Calculated properties

- Mg₁₁Ni₄Ga₉ intermetallic (Cmmm): r2SCAN plasma frequency 5.78 eV, rms Fermi velocity 7.73 ×10⁵ m/s, resistivity times mean free path 12.1 ×10⁻¹⁶ Ω m², lowest plasma frequency 5.12 eV, highest plasma frequency 6.83 eV, resistivity times mean free path along best axis 9.37 ×10⁻¹⁶ Ω m²
- rubidium tin bromide Rb₃Sn₄Br₁₂ (Im3̄): r2SCAN+rVV10 volume 38 Å³/atom